DFT results

GGA-PBEsol run on ZrHfNbN3 (space group P3m1, trigonal) finished: density of states within about 0.2 eV of the Fermi level = 0.342 states/eV per atom
r²SCAN run on ordered Ti1.5Zr0.5CAs (space group P3m1, trigonal) finished: volume = 14.1 Å³ per atom